With r2SCAN+rVV10, we obtain for GaHI₄ (P1̄, #2) a band centre from the valence band top (filled shells, I 5p) of -1.57 eV.
Calculations on YFe₂Co₂ (I4/mmm, #139) with r2SCAN yield a mean interband ε2 from 800 to 2500 nm of 32.
Calculations on FrTlMnCl₄ (P2₁/m, #11) with r2SCAN+U+rVV10 yield a mean Bader charge (Fr) of 0.89 e, a mean Bader charge (Tl) of 0.75 e, a mean Bader charge (Mn) of 1.37 e and a mean Bader charge (Cl) of -0.75 e.
With r2SCAN, we obtain for Ca₂Al₂O₅ (Ima2, #46) a mean electron mass of 0.50 m_e.
Calculations on Hg₂C₂S₃I₄ (P2₁/c, #14) with r2SCAN+rVV10 yield a mean Bader charge (Hg) of 0.47 e, a mean Bader charge (C) of -0.51 e, a mean Bader charge (S) of 0.37 e and a mean Bader charge (I) of -0.26 e.
Calculations on AgNbTeO6 (P-31c) with r2SCAN yield an energy of formation of -1.56 eV/atom.
With r2SCAN, we obtain for Nb₄Ru₅Ir₄ (I4/m, #87) a mean interband ε2 from 800 to 2500 nm of 69.
With r2SCAN, we obtain for BaCa₂Al (P4/mmm, #123) an absorption of a small sphere in water (400 to 700 nm) of 36 μm²/μm³ and an absorption of a small sphere in water (700 to 1350 nm) of 7.9 μm²/μm³.
With r2SCAN, we obtain for MgAgZn2 (P4mm) a plasma frequency of 7.25 eV, a rms Fermi velocity of 12.4 ×10⁵ m/s, a resistivity times mean free path of 12.3 ×10⁻¹⁶ Ω m², a lowest plasma frequency of 6.49 eV, a highest plasma frequency of 7.61 eV and a resistivity times mean free path along best axis of 11.6 ×10⁻¹⁶ Ω m².
Calculations on Ca₆Al₇ (R3̄m, #166) with r2SCAN yield a states at the Fermi level of 0.54 per eV per atom.
Calculations on RbK₂AlSb₂ (Ibam, #72) with r2SCAN+rVV10 yield an electrons per atom (filled shells, Rb 4p) of 6.0, a band centre from the valence band top (filled shells, Rb 4p) of -12.41 eV, an electrons per atom (filled shells, K 3p) of 6.0, a band centre from the valence band top (filled shells, K 3p) of -14.78 eV, an electrons per atom (filled shells, Al 3p) of 2.0 and an electrons per atom (filled shells, Sb 5s) of 1.6.
With r2SCAN+rVV10, we obtain for Tl₂PbNpCl₈ (P2/m, #10) an energy of formation of -1.63 eV/atom.
Calculations on CoPa₂SnO₈ (Cmmm, #65) with r2SCAN+U shifted to the HSE06 gap yield a refractive index at 589 nm (along a) of 2.02, a refractive index at 589 nm (along b) of 2.15 and a refractive index at 589 nm (along c) of 2.16.
With r2SCAN, we obtain for Pt₂B (P6₃/mmc, #194) a colour CIELAB (L*) of 77, a colour CIELAB (a*) of 1, a colour CIELAB (b*) of 3 and a colour CIELAB (C*) of 3.
Calculations on V₇Fe₆ (R3̄m, #166) with r2SCAN yield a field gradient Vzz (Fe) of -1.93 ×10²¹ V/m² and a field gradient's asymmetry (Fe) of 0.01.
With r2SCAN+rVV10, we obtain for RbSbS₃ (P2₁, #4) a volume of 29.3 Å³/atom.
With r2SCAN shifted to the HSE06 gap, we obtain for La₂Si₂O₇ (C2/m, #12) a refractive index at long wavelengths of 1.74, an electronic permittivity of 3.03, a refractive index at 589 nm of 1.76, a birefringence at long wavelengths of 0.062, a birefringence at 589 nm of 0.065 and a Abbe number of 56. As measured, La2Si2O7 (phase not stated) has a refractive index of 1.762 (at 589 nm, greatest principal value).
With r2SCAN, we obtain for BaLa₂H₈ (Immm, #71) a distance to the next valence band of 0.94 eV.
Calculations on CsAgSnBr₄ (P2₁/m, #11) with r2SCAN+rVV10 yield a mean Bader charge (Cs) of 0.86 e, a mean Bader charge (Ag) of 0.45 e, a mean Bader charge (Sn) of 1.14 e and a mean Bader charge (Br) of -0.61 e.
With r2SCAN, we obtain for Sr₂MgPd₃Al₄ (P4̄m2, #115) a width of hyperbolic range of 0.00 eV and a mean interband ε2 from 800 to 2500 nm of 34.
Calculations on LiRhI4 (C2/m) with r2SCAN+rVV10 yield a hole density of states mass of 1.2 m_e, an effective density of valence states at 300 K of 3.3e+19 per cm³ and a distance to the next valence band of 0.47 eV.
Calculations on Mn2HfSe6 (C2/m) with HSE06 yield a calculated least direct gap of 0.63 eV.
With r2SCAN, we obtain for VCoGa₂ (P4/mmm, #123) an absorption of a small sphere in water (400 to 700 nm) of 16 μm²/μm³ and an absorption of a small sphere in water (700 to 1350 nm) of 5.5 μm²/μm³.
Calculations on Hf6C (P-31m) with r2SCAN yield a permittivity at 633 nm (ε1) of 5.6 and a permittivity at 633 nm (ε2) of 20.